1. IrSiV [#216]: HSE06 computed least direct gap 1.99 eV, computed band gap with spin-orbit coupling 1.08 eV
2. AlBCu2Te4 [#82]: r2SCAN computed least direct gap 1.58 eV